- the gas-phase reaction WF6(NHMe2) → WF6 + HNMe2: ωB97M-V//PBE0-D3(BJ) (remark: this method missed its lab check) BDE at 298 K 67.0 kJ/mol, reaction free energy at 298 K and 1 bar 15 kJ/mol, reaction free energy at 500 K and 1 bar -22 kJ/mol, reaction free energy at 700 K and 1 bar -57 kJ/mol
- the gas-phase reaction BiCl2(hmds) → BiCl2 + hmds, hmds: bis(trimethylsilyl)amido: ωB97M(2)//PBE0-D3(BJ) (remark: not checked against measurements) BDE at 298 K 275.1 kJ/mol
- the gas-phase reaction Co(CO)2(NO)(NMe3) → Co(CO)(NO)(NMe3) + CO: r2SCAN-D4//PBE0-D3(BJ) (remark: this method missed its lab check; the functionals disagree widely; the program warned about an electronic state) BDE at 298 K 171.9 kJ/mol
- gas-phase reaction NbF5(OH2) → NbF5 + H2O: CCSD(T)//PBE0-D3(BJ) (remark: not checked against measurements) BDE at 298 K 81.3 kJ/mol
- gas-phase reaction SeHI → SeH + I: PBE0-D3(BJ) (remark: spin-orbit coupling is treated only roughly) BDE at 298 K 174.0 kJ/mol, ΔS(298 K, 1 bar) for the reaction 103 J/(mol K)
- gas-phase reaction SeMe(OH) → SeMe + OH: r2SCAN-D4//PBE0-D3(BJ) (remark: not checked against measurements) BDE at 298 K 258.0 kJ/mol
- gas-phase reaction Mn(acac)2 → Mn(acac) + acac, acac: acetylacetonato: PBE0-D3(BJ) (remark: not checked against measurements) BDE at 298 K 431.8 kJ/mol, ΔS(298 K, 1 bar) for the reaction 204 J/(mol K)
- the gas-phase reaction Mo(PhEt)(CO)3 → Mo(CO)3 + PhEt, PhEt: ethylbenzene: ωB97M(2)//PBE0-D3(BJ) (remark: not checked against measurements) BDE at 298 K 303.7 kJ/mol
- gas-phase reaction LaCp2Br → LaCp2 + Br: r2SCAN-D4//PBE0-D3(BJ) (remark: not checked against measurements) BDE at 298 K 459.3 kJ/mol
- gas-phase reaction Ta(NMe2)4 → Ta(NMe2)3 + NMe2: PBE0-D3(BJ) (remark: not checked against measurements) BDE at 298 K 344.6 kJ/mol, ΔS(298 K, 1 bar) for the reaction 180 J/(mol K)
- gas-phase reaction Ir(MeCp)(C4H6) → Ir(C4H6) + MeCp, C4H6: butadiene: CCSD(T)//PBE0-D3(BJ) (remark: not checked against measurements) BDE at 298 K 528.8 kJ/mol
- gas-phase reaction SiMe(NMe2)3 → SiMe(NMe2)2 + NMe2: r2SCAN-D4//PBE0-D3(BJ) (remark: not checked against measurements) BDE at 298 K 369.1 kJ/mol